[r²SCAN on r²SCAN+rVV10 geometries] clean (100) surface of germanium with p(2×2) ordering of buckled dimers, S atom (bonded to H and C, and to Ge of the surface) of intact adsorbed EtSH, areal coverage of 0.78 per square nanometer (remark: less sure, as electrons probably drifted into a level that the hole pulls down): Bader charge of S with the core hole (hole charge included) = -0.11 e, gain in QTAIM electron population of the adsorbate due to the core hole (exaggerates the charge transfer) = 0.45
[r²SCAN on r²SCAN+rVV10 geometries] clean (0001) surface of cobalt, S atom (in CH3S; bonded to C, and to 3 Co of the surface) of reacted MeSH (split into CH3S (on Co) and H (on Co)), areal coverage of 1.19 per square nanometer (remark: other products may be lower): Q_Bader of S (ground state) = -0.46 e, Bader charge of S with the core hole (hole charge included) = -0.41 e, gain in QTAIM electron population of the adsorbate due to the core hole (exaggerates the charge transfer) = 0.81